Calculated properties

- glassy InGaZnO4, Zn atom (bonded to 5 O; to 4 O without the defect; 3.35 Å from the defect) at interstitial H (charge -1; as H on metal; nearest metals In at 1.9 Å, Ga at 2.0 Å, Zn at 2.6 Å, Ga at 3.1 Å and Zn at 3.4 Å): LAK on r2SCAN geometries (remark: such values missed their lab check; a learned potential made the glass; usually not the lowest form at this charge) ⁶⁷Zn NMR quadrupolar coupling parameter C_Q -28.7 MHz